gas-phase dipolar dissociation e⁻ + Cu(CO)3 → Cu(CO)2⁻ + CO⁺ + e⁻
functional: r2SCAN-D4//ωB97X-D3(BJ)
remark: not checked against measurements
thermochemical threshold energy at 0 K: 13.89 eV